Simulation summary

## Ge₅Si₇ [Cm]
PET-OMat-S (machine-learned potential) results
bulk modulus K: 73 GPa

## iron [Fm3̄m]
PBEsol results
remark: doubtful
bulk modulus K: 319 GPa
measured: Fe (Im-3m): bulk modulus 169.8 GPa (293 K, soft iron)

## TaSiC2 [R3m]
PBEsol results
bulk modulus K: 209 GPa

## Mo₃CrN₄ [P3̄m1]
PET-OMat-S (machine-learned potential) results
bulk modulus K: 317 GPa

## RuCoZnGe [F4̄3m]
MACE-MPA-0 (machine-learned potential) results
bulk modulus K: 190 GPa

## CuInSSe [R3m]
PET-OMAD-S (machine-learned potential) results
bulk modulus K: 58 GPa

## Al₂SbAs [P4̄m2]
PBEsol results
bulk modulus K: 62 GPa

## Cd₆SeS₂Te₃ [P31m]
PET-OMat-S (machine-learned potential) results
bulk modulus K: 41 GPa

## Ti₁₂Al₃InN₄ [Im3̄m]
MACE-MPA-0 (machine-learned potential) results
bulk modulus K: 143 GPa

## Cd₄S₂TeSe [Pm]
r2SCAN results
bulk modulus K: 52 GPa

## Ta2NbRu3 [P4/mmm]
PET-OMat-S (machine-learned potential) results
bulk modulus K: 223 GPa

## MnZrO₃ [R3c]
PET-OMat-S (machine-learned potential) results
remark: not the ground state
bulk modulus K: 160 GPa

## In₂AlPSb₂ [P3m1]
PET-MAD-S 1.6 (machine-learned potential) results
bulk modulus K: 52 GPa

## Al₂B₄PN₅ [C222]
MACE-MPA-0 (machine-learned potential) results
bulk modulus K: 216 GPa

## Ru₄AlGe₃ [Im3̄m]
PBE results
bulk modulus K: 212 GPa

## Al₄As₃P [P4̄3m]
GFN1-xTB (tight binding) results
bulk modulus K: 68 GPa

## Cs₂IBr [P4/mmm]
PBE+D4 results
bulk modulus K: 10 GPa

## In₂Ga₂SbP₃ [Cmm2]
LDA results
bulk modulus K: 69 GPa

## cadmium gallate spinel
r2SCAN results
bulk modulus K: 182 GPa

## LaLu₃Zr₄O₁₄ [R3̄m]
PBEsol results
bulk modulus K: 176 GPa

## Sr₄Al₆O₁₃ [I4̄3m]
rigid-ion Morse (force field) results
bulk modulus K: 78 GPa

## InAlO₃ [C2/m]
PBEsol results
bulk modulus K: 156 GPa

## AlIn₂Ga₅As₈ [I4̄m2]
PET-MAD-S 1.6 (machine-learned potential) results
bulk modulus K: 61 GPa

## Mg₂SnSiP₄ [I4̄]
PBE results
bulk modulus K: 64 GPa